{"compound": "LaBiSb", "space_group": "Cmce", "method": "r²SCAN+rVV10", "DOS at E_F [per eV per atom]": 0.26}
{"compound": "AgNiF4", "space_group": "Cmmm, no. 65", "method": "r²SCAN+U", "local magnetic moment on Ag [Bohr magnetons]": -0.54, "local magnetic moment on Ni [Bohr magnetons]": 1.67}
{"compound": "Hf3CBi", "space_group": "Cmcm, no. 63", "method": "r2SCAN", "shortest Hf–C bond length [angstrom]": 2.27, "shortest Hf–Bi bond length [angstrom]": 2.99}
{"compound": "Sc5Rh4Sn", "space_group": "P4/mmm, no. 123", "method": "r2SCAN", "modulus of rigidity [GPa]": 51.9, "E-modulus [GPa]": 136, "Poisson's ratio σ": 0.31, "volumetric mass density [g/cm^3]": 7.02, "bulk modulus of elasticity [GPa]": 120, "elastic anisotropy (universal index)": 0.47}
{"compound": "CoSc2TiO6", "space_group": "R3", "method": "r²SCAN+U", "net spin moment [μ_B/atom]": 0.00}
{"compound": "Na2BeBr4", "space_group": "Pnma, no. 62", "method": "r²SCAN+rVV10", "per-atom electron population of the occupied Br(4p) states": 5.5, "occupied Br 4p band center relative to the valence band maximum [eV]": -1.14}
{"compound": "C9H5O5Re", "space_group": "P-1", "method": "r²SCAN + spin-orbit coupling", "valence-band spin splitting Δ_v [meV]": 0.00, "k-linear spin-splitting coefficient of the valence band [eV Å]": 0.00, "SOC-induced conduction-band spin splitting [meV]": 0.00, "conduction-band spin-splitting coefficient α [eV Å]": 0.00}
{"compound": "AuSc4TeSe2", "space_group": "P2/m, no. 10", "method": "r2SCAN", "L*": 70, "CIE 1976 a* coordinate": -4, "colour coordinate b*": 21, "metric chroma C*_ab": 21}
{"compound": "Ba3Pt7Ag2", "space_group": "R-3m", "method": "r2SCAN", "shortest Pt–Ag bond length [angstrom]": 2.78, "shortest Pt–Pt distance [angstrom]": 2.80, "shortest Ba–Pt bond length [angstrom]": 3.21, "shortest Ba–Ag bond length [angstrom]": 3.24}
{"compound": "BaY2Si3O10", "space_group": "P21/m, no. 11", "method": "r2SCAN", "electron eff. mass (35° off the (100) normal) [m_e]": 0.44, "electron effective mass in a direction tilted 35 degrees from the c axis [m_e]": 0.51, "conduction-band effective mass along b [m_e]": 0.52}
{"compound": "KAgScCl6", "space_group": "C2, no. 5", "method": "r²SCAN+rVV10", "cell volume per atom [Å³/atom]": 27.8}
{"compound": "La2AuGa", "space_group": "Amm2, no. 38", "method": "r2SCAN", "400–700 nm absorption cross section per volume of a sphere in water in the small-particle limit [μm²/μm³]": 27, "700–1350 nm absorption cross section per volume of a sphere in water in the small-particle limit [μm²/μm³]": 6.0}
{"compound": "C15 ZrFe2", "method": "HSE06", "theoretical energy band gap [eV]": 0.00}
{"compound": "Li2UO4", "space_group": "Pnma", "method": "r²SCAN + spin-orbit coupling", "valence-band spin splitting Δ_v [meV]": 0.00, "k-linear spin-splitting coefficient of the valence band [eV Å]": 0.00, "SOC-induced conduction-band spin splitting [meV]": 0.00, "conduction-band spin-splitting coefficient α [eV Å]": 0.00}
{"compound": "Ni2Pt", "space_group": "Immm", "method": "r2SCAN", "unsigned on-site spin magnetic moment (Ni, w/ SOC) [Bohr magnetons]": 0.88, "unsigned on-site spin magnetic moment (Pt, w/ SOC) [Bohr magnetons]": 0.38, "total spin moment M_spin with spin–orbit coupling (SOC) [μB per formula unit]": 1.99}
{"compound": "LiFeGe2O6", "space_group": "C2/c, no. 15", "method": "r²SCAN+U", "heat of formation [eV/atom]": -1.93}